Simulation summary

compound  space group  method  result  lab value
Mg2PdGa3  Cmcm  r²SCAN  density 5.96 g/cm³; decomposition energy ΔEd (compound minus competing phases) 21 meV/atom; crystal binding energy relative to isolated atoms 3.04 eV/atom; DOS at EF 0.30 per eV per atom  -
BiCuHgS3  R3m, no. 160  r2SCAN+rVV10  density 6.89 g/cm³; crystal binding energy relative to isolated atoms 3.04 eV/atom  -
NaH2Se(SeH)  Cc  rev-vdW-DF2  density 2.63 g/cm³  -
Th2CO  R-3m, no. 166  r²SCAN  density 11.49 g/cm³; decomposition energy ΔEd (compound minus competing phases) 19 meV/atom; crystal binding energy relative to isolated atoms 7.36 eV/atom; DOS at EF 0.51 per eV per atom  -
gamma-tin(II) fluoride  P4_12_12, no. 92  r2SCAN+rVV10  density 4.99 g/cm³; decomposition energy ΔEd (compound minus competing phases) 9 meV/atom; crystal binding energy relative to isolated atoms 4.18 eV/atom  SnF2 (C2/c): cohesive energy 3.81 eV per atom (heats of formation); SnF2 (monoclinic, C2/c): density 4.8749 g/cm³ (single crystal, 293 K, buoyancy)
ScHfTi2N4  P3m1  r²SCAN  density 7.44 g/cm³; decomposition energy ΔEd (compound minus competing phases) 37 meV/atom; crystal binding energy relative to isolated atoms 6.85 eV/atom; DOS at EF 0.33 per eV per atom  -
Mg2BiI  P-3m1, no. 164  r2SCAN+rVV10  density 5.18 g/cm³; decomposition energy ΔEd (compound minus competing phases) 49 meV/atom; crystal binding energy relative to isolated atoms 2.51 eV/atom  -
La2YFeN4  Pmmm, no. 47  r²SCAN  density 6.64 g/cm³; crystal binding energy relative to isolated atoms 5.81 eV/atom; DOS at EF 0.022 per eV per atom  -
Cs2PoSeS  C2/m, no. 12  r²SCAN  density 5.24 g/cm³; decomposition energy ΔEd (compound minus competing phases) 5 meV/atom; crystal binding energy relative to isolated atoms 2.81 eV/atom  -
Ho2TaNbC4  Imma, no. 74  r²SCAN  density 10.38 g/cm³; decomposition energy ΔEd (compound minus competing phases) 2 meV/atom; DOS at EF 0.15 per eV per atom  -
KVO3·H2O  P1, no. 1  r2SCAN+rVV10  density 2.67 g/cm³; decomposition energy ΔEd (compound minus competing phases) 73 meV/atom; crystal binding energy relative to isolated atoms 4.67 eV/atom  -
CeTh2O4Se2  I4mm, no. 107  r²SCAN  density 8.79 g/cm³; decomposition energy ΔEd (compound minus competing phases) 18 meV/atom; crystal binding energy relative to isolated atoms 7.00 eV/atom  -
TiNb2MoN4  R3m, no. 160  r²SCAN  density 7.81 g/cm³; crystal binding energy relative to isolated atoms 6.49 eV/atom; DOS at EF 0.48 per eV per atom  -
double perovskite Sr2ScTaO6  P2_1/c, no. 14  GGA-PBEsol  density 6.39 g/cm³  -
Li2CoGaO4  P6_3mc, no. 186  r2SCAN+U  density 4.91 g/cm³; decomposition energy ΔEd (compound minus competing phases) 59 meV/atom  -
Bi2OS2  P4/nmm, no. 129  r2SCAN+D4  density 7.60 g/cm³; decomposition energy ΔEd (compound minus competing phases) -7 meV/atom  -
InGa5B2O12  Pmn2_1, no. 31  r²SCAN  density 5.87 g/cm³; crystal binding energy relative to isolated atoms 5.31 eV/atom  -
lithium aluminum disulfide  Pmc2_1, no. 26  r²SCAN  density 2.06 g/cm³; decomposition energy ΔEd (compound minus competing phases) 10 meV/atom  -
LiBa2OsO6  Fm-3m, no. 225  r²SCAN  density 7.10 g/cm³; decomposition energy ΔEd (compound minus competing phases) -71 meV/atom; crystal binding energy relative to isolated atoms 5.34 eV/atom; DOS at EF 0.37 per eV per atom  -
Li3SbBr6  C2/m, no. 12  r2SCAN+rVV10  density 3.99 g/cm³; crystal binding energy relative to isolated atoms 2.93 eV/atom  -
ScZr3Ni2  Pmc2_1, no. 26  r²SCAN  density 6.42 g/cm³; crystal binding energy relative to isolated atoms 5.39 eV/atom; DOS at EF 0.528 per eV per atom  -
Ho3TaO7  C222_1, no. 20  r²SCAN  density 9.10 g/cm³; decomposition energy ΔEd (compound minus competing phases) -6 meV/atom  -
CaRh2B2N  I4/mmm, no. 139  r²SCAN  density 6.47 g/cm³; decomposition energy ΔEd (compound minus competing phases) 21 meV/atom; crystal binding energy relative to isolated atoms 5.92 eV/atom; DOS at EF 0.25 per eV per atom  -
La2IrI  P-3m1  r2SCAN+rVV10  density 7.75 g/cm³; decomposition energy ΔEd (compound minus competing phases) 63 meV/atom; crystal binding energy relative to isolated atoms 5.55 eV/atom; DOS at EF 0.48 per eV per atom  -
B2 lead(II) telluride  -  r2SCAN+rVV10  density 8.95 g/cm³; decomposition energy ΔEd (compound minus competing phases) 253 meV/atom; crystal binding energy relative to isolated atoms 3.04 eV/atom; DOS at EF 0.58 per eV per atom  PbTe (Fm-3m): cohesive energy 465 kJ/mol (heats of formation); PbTe (NaCl structure, Fm-3m): density 8.25 g/cm³
Hg(OH)F  Pmn21  optB86b-vdW  density 7.78 g/cm³  -
LiMg4Sb3  P-31m, no. 162  r2SCAN+rVV10  density 3.95 g/cm³; crystal binding energy relative to isolated atoms 2.66 eV/atom  -
Na2AgBi2  Amm2, no. 38  r²SCAN  density 7.19 g/cm³; decomposition energy ΔEd (compound minus competing phases) 53 meV/atom; crystal binding energy relative to isolated atoms 2.17 eV/atom; DOS at EF 0.31 per eV per atom  -
BaSrBi  I4/mmm, no. 139  r2SCAN+rVV10  density 5.72 g/cm³; decomposition energy ΔEd (compound minus competing phases) -14 meV/atom; crystal binding energy relative to isolated atoms 3.26 eV/atom; DOS at EF 0.21 per eV per atom  -
Ca4Cd3H  I-4m2  r²SCAN  density 4.01 g/cm³; crystal binding energy relative to isolated atoms 2.10 eV/atom  -
B2 NaCl  Pm-3m  r2SCAN+rVV10  density 2.39 g/cm³; decomposition energy ΔEd (compound minus competing phases) 153 meV/atom; crystal binding energy relative to isolated atoms 3.22 eV/atom  NaCl (Fm-3m): cohesive energy 153 kcal/mol, or 3.32 eV per atom (six-coordinate structure); NaCl (rock salt, Fm-3m): density 2.2 g/cm³ (290 K)
K3Cu3As2  R-3m, no. 166  r2SCAN+rVV10  density 3.99 g/cm³; decomposition energy ΔEd (compound minus competing phases) -6 meV/atom; crystal binding energy relative to isolated atoms 3.04 eV/atom  -